r²SCAN with spin–orbit coupling predicts that TiMgSc in P4/nmm has a magnetic anisotropy constant of 0.011 MJ/m³ and a magnetic anisotropy energy of 0.0042 meV per magnetic atom.
r²SCAN shifted to the HSE06 gap gives ZrB12H12 in C2/c a direct absorption at 589 nm of 9.0 per μm.
r²SCAN with spin–orbit coupling predicts that Ga5ZnCo4 in P4/mmm has a magnetic anisotropy constant of 0.17 MJ/m³ and a magnetic anisotropy energy of 0.032 meV per magnetic atom.
r²SCAN+rVV10 predicts that U3Rb4S10 in Cmmm has a mean Bader basin volume (Rb) of 28.3 Å³, a mean Bader basin volume (U) of 17.9 Å³ and a mean Bader basin volume (S) of 32.4 Å³.
r2SCAN gives the 197Au Mössbauer spectrum of Ag4Au2Bi3 in C2/m a quadrupole splitting (Au) of 1.42 mm/s, a field gradient Vzz (Au) of 13.4 ×10²¹ V/m² and a field gradient's asymmetry (Au) of 0.13.
r²SCAN+rVV10 shifted to the HSE06 gap gives C12H8Cl2N2 in P21/c a Abbe number of 10.
r2SCAN predicts that Cu7YO12 in Im-3 (at 300 K) has a four phonon percent of heat carrying phonons scattering of 7 and a tunnelling percent of conductivity of 4.
r²SCAN+U predicts that Na2HgNiF6 in P21/c has a field gradient Vzz (Hg) of -11.7 ×10²¹ V/m² and a field gradient's asymmetry (Hg) of 0.82.
G0W0@HSE06 gives chalcopyrite InAgS2 in I-42d (on the r2SCAN structure) a computed band gap of 1.98 eV. Measurements on it find a band gap of 1.9 eV (chalcopyrite, direct, at unspecified low temperature, electroreflectance).
r2SCAN gives Cs2RhBr2Cl4 in I4/mmm a spin wave stiffness of 396 meV Å² and an exchange stiffness of 0.60 pJ/m.
r²SCAN+U+rVV10 shifted to the HSE06 gap gives Fe2EuCl8 in P2/c a direct absorption at 589 nm of 5.9 per μm.
r2SCAN predicts that Au2PdNa6 in R-3m has a quadrupole coupling size (Au) of 283 MHz and a highest NQR line (Au) of 142 MHz.
r2SCAN predicts that AuPd4Mn in Cmmm has a quadrupole coupling size (Au) of 128 MHz and a highest NQR line (Au) of 64.9 MHz.
r²SCAN+rVV10 gives CuBiO2 in P21/m a rms displacement at 298 K (Bi, a) of 0.091 Å, a rms displacement at 298 K (Bi, b) of 0.084 Å, a rms displacement at 298 K (Bi, c) of 0.095 Å, a rms displacement at 298 K (Cu, a) of 0.087 Å, a rms displacement at 298 K (Cu, b) of 0.116 Å and a rms displacement at 298 K (Cu, c) of 0.105 Å.
r2SCAN gives Cr3CoIr4 in I4/mmm a field gradient Vzz (Co) of -1.82 ×10²¹ V/m², a quadrupole coupling size (Co) of 18.5 MHz, a highest NQR line (Co) of 3.96 MHz, a field gradient Vzz (Ir) of 9.29 ×10²¹ V/m² and a field gradient's asymmetry (Ir) of 0.01.
r2SCAN predicts that Ga2Pt2YSr in P-3m1 has a field gradient Vzz (Pt) of 29.9 ×10²¹ V/m² and a field gradient's asymmetry (Pt) of 0.00.
r²SCAN with spin–orbit coupling predicts that NiMn3Zr2 in R-3m has an orbital moments (spins along c, Zr) of -0.021 μB, an orbital moments (spins along c, Mn) of 0.006 μB, an orbital moments (spins along a, Zr) of -0.026 μB and an orbital moments (spins along a, Mn) of 0.007 μB.
r²SCAN with spin–orbit coupling gives Al2BaSi2 in Pnma (remark: The undoped crystal's own electrons and holes change the coefficient by 10 μV/K or more up to 10²⁰ per cm³ at 300 K, up to 10²⁰ at 600 K and up to 10²¹ at 900 K, and the second set's often at heavier doping and lower temperature too. Those values, of which some even have their sign reversed, hang on the overlap, and on giving electrons and holes the same relaxation time. r2SCAN can close a real gap. HSE06 gives these bands no gap) a undoped Seebeck coefficient (a, 300 K) of 7 μV/K.
r2SCAN predicts that Zn4AuZr in P6/mmm has a quadrupole coupling size (Au) of 280 MHz and a highest NQR line (Au) of 140 MHz.
r²SCAN with spin–orbit coupling predicts that holes in La2CaB10O19 in C2 (remark: The holes are so heavy that they may hop rather than move in bands, which the calculation assumes) has a highest power factor over relaxation time (300 K) of 2.9 ×10¹⁰ W/(m K² s).
HSE06 with spin–orbit coupling predicts that 2H-MoSe2 has a undoped Seebeck coefficient (a, 600 K) of -177 μV/K and a undoped Seebeck coefficient (c, 600 K) of -426 μV/K.
r²SCAN with HSE06 band edges predicts that a vacant vanadium site (Va_V) in scheelite-type VYO4 has a unpaired electrons (charge +3) of 2.
r2SCAN gives NbO2 in P21/c a mean Bader basin volume (Nb) of 10.2 Å³.
r²SCAN+rVV10 with HSE06 band edges predicts that the 1T-TaS2/ML PbI2 contact (remark: this method failed a lab check: a barrier's change between two contacts, against spectra) has an electron barrier of 0.921 eV.
r2SCAN gives Al7ZnEu2 in P4mm a mean Bader charge (Al) of -0.02 e.
r²SCAN+rVV10 predicts that Cd3Hg3Sb2Br6 in P-3m1 has a field gradient Vzz (Hg) of -70.5 ×10²¹ V/m², a field gradient's asymmetry (Hg) of 0.06, a quadrupole coupling size (Hg) of 659 MHz and a highest NQR line (Hg) of 330 MHz.
r²SCAN with HSE06 band edges predicts that antisite Sc on the Ca sublattice (Sc_Ca) in TiSc2CaO6 in R3 (in the growth that favours it most) (remark: further charges may be stable; Its formation energy is below zero at every Fermi level, so either the crystal takes up this defect in bulk, or a competing phase that would limit it isn't listed) has a formation energy with Fermi level at valence band top (charge 0) of -0.11 eV.
r2SCAN gives KAu(N3)4 in C2/c a field gradient Vzz (Au) of 18.5 ×10²¹ V/m² and a field gradient's asymmetry (Au) of 0.05.
r2SCAN gives the 193Ir Mössbauer spectrum of IrUSi in Pnma a quadrupole splitting (Ir) of 3.51 mm/s, a field gradient Vzz (Ir) of 22.4 ×10²¹ V/m² and a field gradient's asymmetry (Ir) of 0.32.
r2SCAN gives As3P in Pmm2 a daylight through a 10 nm film of 16 %.
r2SCAN gives GaAu in Pnma a field gradient Vzz (Au) of -9.21 ×10²¹ V/m², a field gradient's asymmetry (Au) of 0.83, a quadrupole coupling size (Au) of 122 MHz and a highest NQR line (Au) of 67.4 MHz.
r²SCAN+rVV10 with HSE06 band edges predicts that a ZnAs (010) [Pbca]/InGaSb2 (100) [P-4m2] [zincblende (110)] stack has a valence offset (film less substrate) of -0.34 eV and a conduction offset (film less substrate) of 0.49 eV.